Calculated properties

crystal & symmetry & functional & result \\
\hline
tetragonal RbKMg$_2$Sb$_2$ & P4mm & r2SCAN+rVV10 & m$_e$* (DOS) 0.40 m_e; effective density of states in the conduction band at 300 K 6.4e+18 cm^-3; energy difference between the first and second conduction bands 0.19 eV; hole effective mass m$_h$* 0.62 m_e; valence band DOS mass 2.4 m_e; effective density of states for holes at T = 300 K 9.3e+19 cm^-3 \\
triclinic C$_{16}$H$_{17}$CuNO$_4$S & P-1 & r2SCAN+rVV10 & m$_e$* (DOS) 16 m_e; effective density of states in the conduction band at 300 K 1.6e+21 cm^-3; CB1–CB2 separation within the CBM spin channel 1.52 eV; hole effective mass m$_h$* 7.1 m_e; valence band DOS mass 5.9 m_e; effective density of states for holes at T = 300 K 3.6e+20 cm^-3 \\
monoclinic PdSiS$_3$ & C2/m & r2SCAN+rVV10 & m$_e$* (DOS) 1.4 m_e; effective density of states in the conduction band at 300 K 4.1e+19 cm^-3; energy difference between the first and second conduction bands 0.27 eV; hole effective mass m$_h$* 2.2 m_e; valence band DOS mass 3.0 m_e; effective density of states for holes at T = 300 K 1.3e+20 cm^-3 \\
orthorhombic Ce$_2$ThS$_5$ & Pnma & r2SCAN & m$_e$* (DOS) 0.87 m_e; effective density of states in the conduction band at 300 K 2e+19 cm^-3; CB1–CB2 separation within the CBM spin channel 0.08 eV; energy offset to the CBM of the other spin channel 0.29 eV; hole effective mass m$_h$* 24 m_e; valence band DOS mass 8.2 m_e \\
CsNF6 & R-3m & r2SCAN & m$_e$* (DOS) 1.9 m_e; effective density of states in the conduction band at 300 K 6.6e+19 cm^-3; energy difference between the first and second conduction bands 3.76 eV; hole effective mass m$_h$* 9.5 m_e; valence band DOS mass 15 m_e; effective density of states for holes at T = 300 K 1.5e+21 cm^-3 \\
C34H32N4O8Zn2 & P-1 & r2SCAN+rVV10 & m$_e$* (DOS) 16 m_e; effective density of states in the conduction band at 300 K 1.6e+21 cm^-3; energy difference between the first and second conduction bands 0.17 eV; hole effective mass m$_h$* 42 m_e; in-plane m$_h$* 32 m_e; valence band DOS mass 18 m_e \\
Tl3Pb2PaS6 & C2/m & r2SCAN+rVV10 & m$_e$* (DOS) 11 m_e; effective density of states in the conduction band at 300 K 8.7e+20 cm^-3; energy difference between the first and second conduction bands 0.10 eV; hole effective mass m$_h$* 1.1 m_e; valence band DOS mass 1.4 m_e; effective density of states for holes at T = 300 K 4e+19 cm^-3 \\
Y4Mn5ZrO15 & P1 & r2SCAN+U & m$_e$* (DOS) 4.5 m_e; effective density of states in the conduction band at 300 K 2.4e+20 cm^-3; CB1–CB2 separation within the CBM spin channel 0.04 eV; hole effective mass m$_h$* 6.1 m_e; valence band DOS mass 4.7 m_e; effective density of states for holes at T = 300 K 2.5e+20 cm^-3 \\
monoclinic NaLiCeS$_3$ & P2$_1$/m & r2SCAN & m$_e$* (DOS) 28 m_e; effective density of states in the conduction band at 300 K 3.7e+21 cm^-3; energy difference between the first and second conduction bands 0.00 eV; hole effective mass m$_h$* 1.8 m_e; valence band DOS mass 4.9 m_e; effective density of states for holes at T = 300 K 2.7e+20 cm^-3 \\
RaLa2PtO5 & P4/mbm & r2SCAN & m$_e$* (DOS) 1.3 m_e; effective density of states in the conduction band at 300 K 3.8e+19 cm^-3; energy difference between the first and second conduction bands 0.00 eV; hole effective mass m$_h$* 2.5 m_e; valence band DOS mass 2.9 m_e; effective density of states for holes at T = 300 K 1.2e+20 cm^-3 \\
monoclinic SrPuO$_5$ & C2/c & r2SCAN & m$_e$* (DOS) 14 m_e; effective density of states in the conduction band at 300 K 1.3e+21 cm^-3; CB1–CB2 separation within the CBM spin channel 0.00 eV; energy offset to the CBM of the other spin channel 0.25 eV; hole effective mass m$_h$* 1.7 m_e; valence band DOS mass 1.6 m_e \\
rhombohedral AgMgF$_3$ & R-3c & r2SCAN & m$_e$* (DOS) 0.49 m_e; effective density of states in the conduction band at 300 K 8.6e+18 cm^-3; energy difference between the first and second conduction bands 3.33 eV; hole effective mass m$_h$* 6.2 m_e; valence band DOS mass 29 m_e; effective density of states for holes at T = 300 K 3.8e+21 cm^-3 \\
olshanskyite (Ca$_2$[B$_3$O$_3$(OH)$_6$](OH)·3H$_2$O) & - & r2SCAN & m$_e$* (DOS) 0.56 m_e; effective density of states in the conduction band at 300 K 1.1e+19 cm^-3; energy difference between the first and second conduction bands 1.42 eV; hole effective mass m$_h$* 17 m_e; valence band DOS mass 14 m_e; effective density of states for holes at T = 300 K 1.4e+21 cm^-3 \\
Na2GaVF8 & Cmmm & r2SCAN+U & m$_e$* (DOS) 30 m_e; effective density of states in the conduction band at 300 K 4.2e+21 cm^-3; CB1–CB2 separation within the CBM spin channel 1.67 eV; energy offset to the CBM of the other spin channel 1.26 eV; valence band DOS mass 14 m_e; effective density of states for holes at T = 300 K 1.4e+21 cm^-3 \\
C8H12N6O6 & P21/c & r2SCAN+rVV10 & m$_e$* (DOS) 8.7 m_e; effective density of states in the conduction band at 300 K 6.5e+20 cm^-3; energy difference between the first and second conduction bands 0.00 eV; hole effective mass m$_h$* 5.1 m_e; valence band DOS mass 7.7 m_e; effective density of states for holes at T = 300 K 5.4e+20 cm^-3 \\
CaAc2CoO6 & P21/c & r2SCAN+U & m$_e$* (DOS) 11 m_e; effective density of states in the conduction band at 300 K 8.6e+20 cm^-3; CB1–CB2 separation within the CBM spin channel 0.00 eV; hole effective mass m$_h$* 6.0 m_e; valence band DOS mass 8.8 m_e; effective density of states for holes at T = 300 K 6.5e+20 cm^-3 \\
tetragonal Mg$_{30}$TiVO$_{32}$ & P4/mmm & r2SCAN+U & m$_e$* (DOS) 0.34 m_e; effective density of states in the conduction band at 300 K 4.9e+18 cm^-3; CB1–CB2 separation within the CBM spin channel 0.26 eV; energy offset to the CBM of the other spin channel 0.01 eV; hole effective mass m$_h$* 28 m_e; valence band DOS mass 8.6 m_e \\
monoclinic C$_{10}$H$_{10}$F$_6$N$_2$O$_4$ & P2$_1$/c & r2SCAN+rVV10 & m$_e$* (DOS) 11 m_e; effective density of states in the conduction band at 300 K 9.6e+20 cm^-3; energy difference between the first and second conduction bands 0.00 eV; hole effective mass m$_h$* 4.2 m_e; valence band DOS mass 8.3 m_e; effective density of states for holes at T = 300 K 5.9e+20 cm^-3 \\
CsS2IO8 & C2/m & r2SCAN & m$_e$* (DOS) 2.4 m_e; effective density of states in the conduction band at 300 K 9.6e+19 cm^-3; energy difference between the first and second conduction bands 0.65 eV; hole effective mass m$_h$* 7.5 m_e; valence band DOS mass 12 m_e; effective density of states for holes at T = 300 K 1e+21 cm^-3 \\
monoclinic Fe$_5$O$_3$F$_7$ & C2 & r2SCAN+U & m$_e$* (DOS) 20 m_e; effective density of states in the conduction band at 300 K 2.2e+21 cm^-3; CB1–CB2 separation within the CBM spin channel 0.01 eV; energy offset to the CBM of the other spin channel 0.26 eV; valence band DOS mass 12 m_e; effective density of states for holes at T = 300 K 9.9e+20 cm^-3 \\
orthorhombic KPdPaSe$_3$ & Cmcm & r2SCAN+rVV10 & m$_e$* (DOS) 20 m_e; effective density of states in the conduction band at 300 K 2.2e+21 cm^-3; energy difference between the first and second conduction bands 0.00 eV; hole effective mass m$_h$* 1.7 m_e; valence band DOS mass 3.1 m_e; effective density of states for holes at T = 300 K 1.4e+20 cm^-3 \\
rhombohedral GaMo$_4$S$_8$ & - & r2SCAN & m$_e$* (DOS) 3.6 m_e; effective density of states in the conduction band at 300 K 1.7e+20 cm^-3; CB1–CB2 separation within the CBM spin channel 1.18 eV; energy offset to the CBM of the other spin channel 1.03 eV; hole effective mass m$_h$* 5.1 m_e; valence band DOS mass 5.7 m_e \\
cubic LiRa$_2$ReO$_6$ & Fm-3m & r2SCAN & m$_e$* (DOS) 2.2 m_e; effective density of states in the conduction band at 300 K 8.4e+19 cm^-3; energy difference between the first and second conduction bands 0.77 eV; hole effective mass m$_h$* 3.6 m_e; valence band DOS mass 15 m_e; effective density of states for holes at T = 300 K 1.5e+21 cm^-3 \\
tetragonal Ba$_3$Er$_2$O$_5$F$_2$ & I4/mmm & r2SCAN & m$_e$* (DOS) 0.54 m_e; effective density of states in the conduction band at 300 K 9.8e+18 cm^-3; energy difference between the first and second conduction bands 0.10 eV; hole effective mass m$_h$* 1.3 m_e; valence band DOS mass 4.5 m_e; effective density of states for holes at T = 300 K 2.4e+20 cm^-3 \\
Rb2NaInAs2 & Ibam & r2SCAN+rVV10 & m$_e$* (DOS) 0.15 m_e; effective density of states in the conduction band at 300 K 1.5e+18 cm^-3; energy difference between the first and second conduction bands 0.58 eV; hole effective mass m$_h$* 1.1 m_e; valence band DOS mass 1.7 m_e; effective density of states for holes at T = 300 K 5.7e+19 cm^-3 \\
trigonal TlCrSnCl$_6$ & P312 & r2SCAN+U+rVV10 & m$_e$* (DOS) 5.4 m_e; effective density of states in the conduction band at 300 K 3.2e+20 cm^-3; CB1–CB2 separation within the CBM spin channel 0.00 eV; hole effective mass m$_h$* 7.7 m_e; valence band DOS mass 4.7 m_e; effective density of states for holes at T = 300 K 2.6e+20 cm^-3 \\
orthorhombic CsK$_2$AuO$_2$ & Pnma & r2SCAN & m$_e$* (DOS) 4.8 m_e; effective density of states in the conduction band at 300 K 2.6e+20 cm^-3; energy difference between the first and second conduction bands 0.00 eV; hole effective mass m$_h$* 17 m_e; valence band DOS mass 21 m_e; effective density of states for holes at T = 300 K 2.4e+21 cm^-3 \\
trigonal CsBiBeCl$_6$ & P3 & r2SCAN+rVV10 & m$_e$* (DOS) 5.4 m_e; effective density of states in the conduction band at 300 K 3.1e+20 cm^-3; energy difference between the first and second conduction bands 0.32 eV; hole effective mass m$_h$* 4.5 m_e; valence band DOS mass 7.2 m_e; effective density of states for holes at T = 300 K 4.9e+20 cm^-3 \\
tetragonal CsLi$_2$Cd$_2$Cl$_7$ & I4/mmm & r2SCAN+rVV10 & m$_e$* (DOS) 0.60 m_e; effective density of states in the conduction band at 300 K 1.2e+19 cm^-3; energy difference between the first and second conduction bands 1.22 eV; hole effective mass m$_h$* 1.8 m_e; valence band DOS mass 6.6 m_e; effective density of states for holes at T = 300 K 4.2e+20 cm^-3 \\
monoclinic AgIn(SO$_4$)$_2$ & C2/m & r2SCAN & m$_e$* (DOS) 0.50 m_e; effective density of states in the conduction band at 300 K 8.8e+18 cm^-3; energy difference between the first and second conduction bands 2.59 eV; hole effective mass m$_h$* 6.6 m_e; valence band DOS mass 15 m_e; effective density of states for holes at T = 300 K 1.4e+21 cm^-3 \\
monoclinic Li$_2$SrPuCl$_8$ & P2/m & r2SCAN+rVV10 & m$_e$* (DOS) 8.6 m_e; effective density of states in the conduction band at 300 K 6.4e+20 cm^-3; CB1–CB2 separation within the CBM spin channel 0.00 eV; energy offset to the CBM of the other spin channel 1.19 eV; hole effective mass m$_h$* 4.5 m_e; valence band DOS mass 3.9 m_e \\
rhombohedral CaSn(CO$_3$)$_2$ & R-3 & r2SCAN & m$_e$* (DOS) 3.6 m_e; effective density of states in the conduction band at 300 K 1.7e+20 cm^-3; energy difference between the first and second conduction bands 0.84 eV; hole effective mass m$_h$* 4.6 m_e; valence band DOS mass 12 m_e; effective density of states for holes at T = 300 K 1.1e+21 cm^-3 \\